DFT results

* BBi2Sc4 in I4/mmm: DFT-r2SCAN shear modulus G 40.7 GPa, Young's modulus (Y) 102 GPa, Poisson ratio 0.25, volumetric mass density 6.31 g/cm³, bulk modulus B 69.2 GPa, universal anisotropy 1.2
* AsGaTa in P4/nmm: DFT-r2SCAN shear modulus G 90.0 GPa, Young's modulus (Y) 226 GPa, Poisson ratio 0.26, volumetric mass density 10.7 g/cm³, bulk modulus B 154 GPa, universal anisotropy 0.62
* AgAlO4Si in I-4: DFT-r2SCAN shear modulus G 34.0 GPa, Young's modulus (Y) 90.4 GPa, Poisson ratio 0.33, volumetric mass density 3.97 g/cm³, bulk modulus B 87.2 GPa, universal anisotropy 0.24
* Ba6Co5O15 in P1: r2SCAN+U shear modulus G 50.6 GPa, Young's modulus (Y) 131 GPa, Poisson ratio 0.30, volumetric mass density 6.16 g/cm³, bulk modulus B 106 GPa, universal anisotropy 0.54
* SrCa3Ag4 in Pmm2: DFT-r2SCAN shear modulus G 15.1 GPa, Young's modulus (Y) 39.7 GPa, Poisson ratio 0.31, volumetric mass density 4.74 g/cm³, bulk modulus B 35.1 GPa, universal anisotropy 0.56
* C6H10NNaO9S in P-1: r2SCAN+rVV10 shear modulus G 10.4 GPa, Young's modulus (Y) 27.2 GPa, Poisson ratio 0.31, volumetric mass density 1.90 g/cm³, bulk modulus B 22.7 GPa, universal anisotropy 1.8
* AgAsCuO4 in I-4: DFT-r2SCAN shear modulus G 27.5 GPa, Young's modulus (Y) 72.8 GPa, Poisson ratio 0.32, volumetric mass density 5.45 g/cm³, bulk modulus B 48.2 GPa, universal anisotropy 2.2
* CrCuS4Ti in Ima2: DFT-r2SCAN shear modulus G 42.6 GPa, Young's modulus (Y) 112 GPa, Poisson ratio 0.31, volumetric mass density 3.96 g/cm³, bulk modulus B 96.7 GPa, universal anisotropy 0.12 [measured: CrCuS4Ti (spinel, Fd-3m): density = 3.93 g/cm³ (X-ray density)]
* Zr2Co12Si7 in P-6: DFT-r2SCAN shear modulus G 98.0 GPa, Young's modulus (Y) 254 GPa, Poisson ratio 0.29, volumetric mass density 7.20 g/cm³, bulk modulus B 206 GPa, universal anisotropy 0.27
* Mg3NbPt4 in P4/mmm: DFT-r2SCAN shear modulus G 75.1 GPa, Young's modulus (Y) 194 GPa, Poisson ratio 0.29, volumetric mass density 12.5 g/cm³, bulk modulus B 155 GPa, universal anisotropy 0.73
* CaGe2NiO6 in C2/c: r2SCAN+U shear modulus G 55.3 GPa, Young's modulus (Y) 143 GPa, Poisson ratio 0.29, volumetric mass density 4.79 g/cm³, bulk modulus B 111 GPa, universal anisotropy 0.34
* Rh5Zn in C2/m: DFT-r2SCAN shear modulus G 117 GPa, Young's modulus (Y) 304 GPa, Poisson ratio 0.30, volumetric mass density 11.7 g/cm³, bulk modulus B 250 GPa, universal anisotropy 0.38
* Ga2PdRh in C2/m: DFT-r2SCAN shear modulus G 48.9 GPa, Young's modulus (Y) 134 GPa, Poisson ratio 0.37, volumetric mass density 10.3 g/cm³, bulk modulus B 176 GPa, universal anisotropy 1.4
* NaO12P3Zr2 in R-3c: DFT-r2SCAN shear modulus G 50.0 GPa, Young's modulus (Y) 127 GPa, Poisson ratio 0.28, volumetric mass density 3.17 g/cm³, bulk modulus B 89.7 GPa, universal anisotropy 0.37 [measured: density = 3.22 g/cm³ (single crystal, X-ray density, X-ray diffraction)]
* IrPtZn4Ge2 in P-6m2: DFT-r2SCAN shear modulus G 44.2 GPa, Young's modulus (Y) 120 GPa, Poisson ratio 0.36, volumetric mass density 10.6 g/cm³, bulk modulus B 140 GPa, universal anisotropy 1.4
* Cr4V2W3 in P-3m1: DFT-r2SCAN shear modulus G 110 GPa, Young's modulus (Y) 277 GPa, Poisson ratio 0.26, volumetric mass density 11.8 g/cm³, bulk modulus B 190 GPa, universal anisotropy 0.38
* AgAu2 in I4/mmm: DFT-r2SCAN shear modulus G 25.4 GPa, Young's modulus (Y) 71.7 GPa, Poisson ratio 0.41, volumetric mass density 15.9 g/cm³, bulk modulus B 137 GPa, universal anisotropy 0.90
* Au4GaMgSc2 in R-3m: DFT-r2SCAN shear modulus G 18.4 GPa, Young's modulus (Y) 52.3 GPa, Poisson ratio 0.42, volumetric mass density 11.2 g/cm³, bulk modulus B 112 GPa, universal anisotropy 2.5
* AlCo2Ir2Mn2Si in P-4m2: DFT-r2SCAN shear modulus G 105 GPa, Young's modulus (Y) 272 GPa, Poisson ratio 0.30, volumetric mass density 11.1 g/cm³, bulk modulus B 223 GPa, universal anisotropy 0.69
* ErPd2Sn in Fm-3m: DFT-r2SCAN shear modulus G 29.0 GPa, Young's modulus (Y) 80.7 GPa, Poisson ratio 0.39, volumetric mass density 11 g/cm³, bulk modulus B 124 GPa, universal anisotropy 0.15
* Ba2NiWO6 in Fm-3m: r2SCAN+U shear modulus G 76.7 GPa, Young's modulus (Y) 196 GPa, Poisson ratio 0.27, volumetric mass density 7.70 g/cm³, bulk modulus B 145 GPa, universal anisotropy 0.28
* Ba3Ca2S6Sr in C2/m: r2SCAN+rVV10 shear modulus G 31.4 GPa, Young's modulus (Y) 78.5 GPa, Poisson ratio 0.25, volumetric mass density 3.78 g/cm³, bulk modulus B 52.0 GPa, universal anisotropy 0.66
* Au2Sb3 in R-3m: r2SCAN+rVV10 shear modulus G 26.0 GPa, Young's modulus (Y) 69.9 GPa, Poisson ratio 0.35, volumetric mass density 10.5 g/cm³, bulk modulus B 75.9 GPa, universal anisotropy 3.6
* Cr3Cu2GeS8 in R-3m: DFT-r2SCAN shear modulus G 42.5 GPa, Young's modulus (Y) 111 GPa, Poisson ratio 0.31, volumetric mass density 4.21 g/cm³, bulk modulus B 95.9 GPa, universal anisotropy 0.06